Calculated properties

At the DD-RSH-CAM level, Zr on Al's site in α-AlF3 (R-3c) shows a distance from the Zr atom to its nearest neighbour, F (charge -2) of 2.01 Å, a displacement of the Zr atom from the lattice site (charge -2) of 0.61 Å, a distance from the Zr atom to its nearest neighbour, F (charge -3) of 2.00 Å and a displacement of the Zr atom from the lattice site (charge -3) of 0.68 Å.